formula & space group & system & theory & remark & result \\
\hline
gas-phase dissociation 1,3,5-C6H3F3⁻ → C6H3F2⁻ (SMILES Fc1c[c]cc(F)c1) + F & - & parent molecule: 1,3,5-trifluorobenzene & ωB97M-V//ωB97X-D3(BJ) & not checked against measurements; the ion is at best metastable & E_diss at 0 K 3.22 eV \\
free pair of neutral nickel and zirconium atoms & - & lowest-energy electronic state found & scalar-relativistic r2SCAN & - & E(HOMO) at a distance of 2 Å -3.63 eV \\
Si vacancy near the interface of SiO2 on Si(001) under 1.5% biaxial compression & - & 7.7 Å into the Si from interface 1, at a site bonded to 4 Si & HSE06 & one site in one model & total spin moment in charge state +1 1 μ_B; shortest Si···Si separation across the vacancy, charge state +1 2.86 Å; Hirshfeld spin on the main spin-bearing atom, Si, q = +1 0.43 μ_B \\
fragmentation of surface-bound SiCl2N(C(CH3)(NCH3))(CH3) into SiCl2 and N,N'-dimethylacetamidinate (Me-amd) adsorbates on IrSi(011) with silicon termination (lattice constants b < a < c) & - & Me-amd: N,N'-dimethylacetamidinate & harmonic transition-state theory on r2SCAN+rVV10//rev-vdW-DF2 & the same calculation in rev-vdW-DF2 missed its lab check on barriers & 200 °C forward rate constant, log10(k/s⁻¹) 6.8; 300 °C forward rate constant, log10(k/s⁻¹) 7.6; 400 °C forward rate constant, log10(k/s⁻¹) 8.2; log10 of the backward rate constant in site⁻¹ s⁻¹ at 300 °C and unit coverages 5.0 \\
2H-AlN & - & Al-site Re (ReAl), net charge 0 e & r2SCAN & such values missed their lab check, which had only other elements & initial-state E_B(defective) − E_B(pristine) for Al 2p, averaged over 3 atoms 2.8 Å from the defect center 0.02 eV; initial-state E_B(defective) − E_B(pristine) for Al 2p, averaged over 6 atoms 3.2 Å from the defect center -0.02 eV; initial-state Al 2p core-level binding energy shift relative to the pristine crystal for an atom 3.4 Å from the defect center -0.07 eV; initial-state Al 2p core-level binding energy shift relative to the pristine crystal for an atom 4.5 Å from the defect center 0.33 eV \\
NH2/NH-terminated amorphous Si3N4 (4.3 NH2/nm², 4.3 NH/nm²) & - & reaction Mo(CO)6 → Mo(CO)5* + CO at a full inhibitor layer of acetic acid (bound by AcOH + NH2* → C2H3O2* + NH3; 4.3 per nm²), 1.16 nm² slab cell, gas phase at 10 Pa & transition-state theory on optB88-vdW//r2SCAN+rVV10 & not checked against measurements; its edge-sharing tetrahedra may be unusually reactive; one patch of a glass that a learned potential made; the slab has a lower form; with estimated vibrations & log10 of the rate constant from the adsorbed state in s⁻¹ at 250 °C -6.2 \\
aqueous conversion of [Fe(C2H4O7P2)(H2O)4]²⁻ (octahedral, quintet, ligand bound by 2 phosphoryl O, protonated at alcohol O) to [Fe(C2H5O7P2)(OH)(H2O)]²⁻ (tetrahedral, quintet, ligand bound by 2 phosphoryl O, protonated at alcohol O and phosphoryl O) & - & balanced by liquid water; ligand, in any protonation state: 1-hydroxyethane-1,1-diphosphonate & r2SCAN-D4/SMD//B3LYP-D4 with no outer waters & not checked against measurements & standard Gibbs energy change at 25 °C 3.7 kJ/mol \\
Sb in place of one Ni atom 4.0 Å below the Ni/Si-terminated NiSi(111) surface & - & axes b < a < c & rev-vdW-DF2 & this method missed its lab check on pure metals; metastable, as a structure with a displaced host atom lies over 1 eV lower & energy to replace one nickel atom with antimony, referred to gaseous SbH3 less 3/2 H2 and to ferromagnetic solid nickel 2.84 eV \\
bare monoclinic ZrO2(-111) & - & ligand transfer O* + NbCl5 → O-NbCl4* + Cl*, which hands Cl to a top Zr atom (originally bonded to 6 O), 1.33 nm² cell & transition-state theory on RPBE//r2SCAN+rVV10 & not checked against measurements; a higher saddle may lie on the way & log10 of the unimolecular rate constant in s⁻¹ at 150 °C, adsorbed state to transition state 9.3; log10 of the unimolecular rate constant in s⁻¹ at 250 °C, adsorbed state to transition state 9.9; log10 of the unimolecular rate constant in s⁻¹ at 350 °C, adsorbed state to transition state 10.3 \\
one Ge-for-Si substitution 0.4 Å deep in TaSi2(10-12) with Si termination & - & - & rev-vdW-DF2 & - & z(Ge) − z(top atoms of clean surface) -0.20 Å; off-site displacement of Ge 0.17 Å; distance between Ge and the closest Si atom 2.56 Å; distance between Ge and the closest Ta atom 2.76 Å; Ge Bader charge -0.35 e; greatest distance moved by a host atom 0.02 Å \\
amorphous oxide of In and Ga in the atomic ratio 1:1 & - & H atom (of a hydroxyl; nearest O at 0.980 and 1.89 Å; its O has In at 2.26 Å (which has 6 O), In at 2.28 Å (5 O), In at 2.33 Å (6 O)) at interstitial H (charge +1; as a hydroxyl; nearest metals In at 2.7 Å, In at 2.7 Å, Ga at 2.8 Å, In at 2.8 Å and In at 2.9 Å) & r2SCAN & such values missed their lab check, which had only other elements; a learned potential made the glass; includes a lasting rearrangement of the glass & electric quadrupole coupling constant C_Q of the ²H nucleus 0.251 MHz; η_Q 0.04 \\
wurtzite GaN alloyed with Zn and W at 12.5% and 4.17% of the cation sites, respectively & - & no applied stress, one SQS realization with cell contents Ga40Zn6W2N48 & PBEsol & the same calculation in r2SCAN+rVV10 missed its lab check & basal-plane high-frequency permittivity ε_∞,11, 3 ∥ c 6.47; high-frequency relative permittivity ε_∞ along c 6.81 \\
an extra Ba atom in organosilicate glass (SiCOH) with two methyl groups to three Si & - & charge +1, mean over cells' lowest sites & r2SCAN & the glass is a bond-switching model & Bader charge on the Ba atom 1.20 e; net spin moment 1 μ_B \\
amorphous oxide of In and Zn in the atomic ratio 2:1 & - & Zn atom (neighbours O at 1.86, 1.99, 2.00 and 2.03 Å; H at 1.80 Å; nearest metal Zn at 3.00 Å; 1.8 Å from the defect) at an O vacancy holding two H (charge +1; as two H on metals; the missing O was bonded to 3 In and 1 Zn; nearest metals In at 2.2 Å, In at 2.2 Å, In at 2.5 Å, Zn at 2.6 Å and In at 3.3 Å) & HSE06 on r2SCAN geometries & a learned potential made the glass; the structure isn't a minimum in HSE06; the isotropic part lacks core polarization; this form is never the stable one in HSE06 & a_iso(⁶⁷Zn) -65.2 MHz; smallest-magnitude principal value of the ⁶⁷Zn hyperfine tensor -53.1 MHz; principal ⁶⁷Zn hyperfine coupling constant of intermediate magnitude -59.3 MHz; largest-magnitude ⁶⁷Zn A-tensor principal component -83.2 MHz \\
Ni5Al3 & #65 & Al_Ni-V_Ni pair, in the setting with a < b & PBEsol + transition-state theory with r2SCAN vibrations & the same calculation in r2SCAN missed its lab check on diffusion in compounds; a lower path may exist & log10(D_defect,b / cm² s⁻¹) at 300 °C -21.3 \\
C & #227 & uniaxial strain ⊥ (100), zero transverse strain & RPBE & not checked against measurements; in r2SCAN an instability sets in before the peak & theoretical strength σ_th without Poisson contraction (uniaxial strain, first Cauchy stress peak) 214.6 GPa; critical engineering strain ε_c at peak tensile stress 39 % \\